First-principles data

Q: What does r2SCAN give for AuNiSr₂P₂ (space group P6̄m2)?
A: The lowest q = 0 optical phonon frequency ν_opt (minus sign if imaginary) is 71.68 cm^-1.